Computed values

Compound; Symmetry; System; Theory; Result
Ga2AsSb; P3m1; (11-20) surface, 10.6 Å film; PBEsol; ionization potential 4.8 eV
V3B4; Immm; -; PBEsol; electronic density of states near the Fermi level (within about 0.2 eV) 0.410 states/eV per atom
Hg₂SSe; No. 156; -; PET-OMat-S (machine-learned potential); average volume per atom 29 Å3/atom
TiSiC₂; No. 156; -; PBEsol; B0 190 GPa